Calculated properties

formula & symmetry & system & method & remark & result \\
\hline
N/Rh(111) & - & N adlayer at 5.3 at./nm² (3 at./cell), energetically preferred site of the most weakly held atom, rest of the layer still on the surface & rev-vdW-DF2 & - & largest atomic displacement in the host lattice caused by all the cell's nitrogen atoms together 0.08 Å; host deformation energy E$_{def}$ (per cell, all N atoms combined) 0.29 eV \\
gas-phase reaction SiH3(CF3) → SiH2 + CHF3 & - & - & ωB97M(2)//PBE0-D3(BJ) & - & molar enthalpy of reaction, Δ_rH_m, at 298 K 201.4 kJ/mol \\
amorphous In-Ga-Zn-O (In:Ga:Zn = 1:3:6) & - & Zn atom (bonded to 4 O; 2.60 Å from the defect) at interstitial H (charge -1; as a hydroxyl; nearest metals Zn at 2.5 Å, Zn at 2.5 Å, Zn at 2.6 Å, Zn at 2.8 Å and Zn at 3.0 Å) & r²SCAN & not checked against measurements; a learned potential made the glass; it may ionize in a larger cell; metals trap two of the electrons, and in HSE06 such forms are almost never as stable as charge +1; without the cell's charged background, about 0.2 eV higher per unit of positive charge; with the core hole its sign may differ & Zn 1s binding energy shift in the initial-state approximation, relative to the Zn mean in the pristine film 0.18 eV; defect-induced initial-state shift in the Zn 1s binding energy of the same atom 0.00 eV \\
hydroxylated m-ZrO$_{2}$(-111) with 4.5 bridging OH/nm² & - & reaction C3H9Si* + H2O → C3H10OSi + H* at a full inhibitor layer of (dimethylamino)trimethylsilane (bound by SiMe3(NMe2) + H* → SiC3H9* + C2H7N; 3.0 per nm²), in-plane cell area 1.33 nm² & r²SCAN+rVV10 & - & d_H-O (new bond, product state) 0.96 Å \\
bare Cu(111) slab & - & Al atom (bonded to 3 C, and to 3 Cu of the surface) of intact adsorbed AlEt3, adsorbate coverage of 1.14 per nm² & RPBE ΔSCF on r²SCAN+rVV10 geometries & its lab check passed, but had no case like this; its calibration, in a metal, may not carry over & E$_{B}$(Al 2p3/2) (E$_{F}$ = 0, calibrated to one experimental line) 72.31 eV \\
3C-SiC crystal (F-43m) with 1.5×10²¹ antimony atoms per cubic centimeter incorporated on 3.12% of its carbon sites & - & neutral dopants arranged periodically, fixed undoped r2SCAN cell, without spin-orbit interaction & LAK on r²SCAN geometries & not checked against measurements & free-electron-to-donor ratio n/N$_{D}$ 1 \\
dipolar dissociation (DD) channel e⁻ + Al(OH)$_{3}$ → [OH]⁻ + [Al(OH)$_{2}$]⁺ + e⁻ (gas phase) & - & - & ωB97M-V//ωB97X-D3(BJ) & not checked against measurements; a structure keeps a stray imaginary mode & thermochemical reaction threshold ΔE(0 K) 11.00 eV \\
zinc-blende InP & F-43m & interstitial H, charge +1, no free-carrier scattering, 1e20 defects/cm³ & r²SCAN + T-matrix and Boltzmann transport & this method missed its lab check on dopants that give free carriers; the defect's scattering is probably a little low; rough, as an atom is too loosely held to be harmonic & lattice thermal conductivity κ$_{L}$ at 300 K for a boundary mean free path of 20 nm 3.80 W/(m K); lattice thermal conductivity κ$_{L}$ at 300 K for a boundary mean free path of 100 nm 7.88 W/(m K); lattice thermal conductivity κ$_{L}$ at 300 K for a boundary mean free path of 1000 nm 13.5 W/(m K) \\